r2SCAN gives Sr3Rh2O7 (I4/mmm) (remark: the magnetic order is undecided) a maximum on-site magnetic moment of 0.58 μ_B, a saturation magnetisation μ_0M_s of 0.16 T, a magnitude of the spin polarization at the Fermi level of 91 % and an energy of the lowest non-ferromagnetic order relative to the ferromagnetic state of 0.0 meV per magnetic atom.
r2SCAN0, of the electrons alone, at long wavelengths predicts that Tl3F5 (Pnma) has a birefringence of 0.015 and a refractive index of 1.723.
r2SCAN predicts that MoGeSi (P3212) has a K0 of 198 GPa.
phonons alone in r2SCAN, at 300 K gives Nd4ZnSe3 (I4/mmm) an electronic mean free path ℓ at T = 300 K from r²SCAN, with any spin–orbit coupling correction included of 8.7 nm and an intrinsic (phonon-limited) resistivity ρ at 300 K of 49.42 μΩ cm.